First-principles data

compound; system; theory; remark; d_min(Sr–O), q = +2 [Å]; off-center displacement of Sr (charge state +2) [Å]
tetragonal perovskite barium titanium oxide; strontium atom occupying a barium lattice site (Sr_Ba); DFT-HSE06; "the perfect host is probably unstable at 0 K; this charge state isn't settled"; 2.50; 0.18